According to r²SCAN+D3(BJ)-ATM+SOC, a neutral Ga-on-Ag antisite in Sc4Au2AgGa (#166) (32-atom supercell) has a density of states within about 0.4 eV of the Fermi energy of 0.709 states/eV per atom.
According to DFT (r2SCAN), Li2ZnSi (#194) has a density of states within about 0.2 eV of the Fermi energy of 0.082 states/eV per atom.